| Crystal | Symmetry | Method | Remark | max. polar LO freq. [cm⁻¹] |
|---|---|---|---|---|
| Ca2AgSbO6 | No. 11 | r²SCAN | - | 707 |
| Ba2Cu2HfSe5 | No. 12 | r2SCAN and r2SCAN+rVV10 | - | 219 |
| Bi3ScS6 | No. 148 | r2SCAN and r2SCAN+rVV10 | - | 347 |
| AgMgF4 | No. 14 | r2SCAN and HSE06 | - | 608 |
| Sr2PtTiO6 | I4/m | r²SCAN | has imaginary modes | 767 |
| Ba2TiSnO6 | No. 225 | r²SCAN | - | 689 |
| CuAu-ordered GaSb0.5As0.5 | - | r2SCAN and r2SCAN+rVV10 | - | 260 |
| SrHfSiO5 | No. 15 | r²SCAN | - | 981 |
| molybdenum ditelluride (MoTe2) | No. 187 | r2SCAN and r2SCAN+rVV10 | - | 294 |
| CaGeSeO6 | No. 149 | r²SCAN | - | 769 |
| Y2GeWO8 | No. 82 | r²SCAN | - | 877 |
| Ba3BP3O12 | No. 73 | r²SCAN | - | 1191 |
| YTeO3(NO3) | No. 64 | r2SCAN and r2SCAN+rVV10 | - | 1562 |
| double perovskite Sr2YSbO6 | - | r²SCAN | - | 719 |
| indium monosulfide (InS) | No. 160 | r2SCAN and r2SCAN+rVV10 | - | 316 |
| NaCrF6 | No. 62 | r2SCAN+U and HSE06 | - | 798 |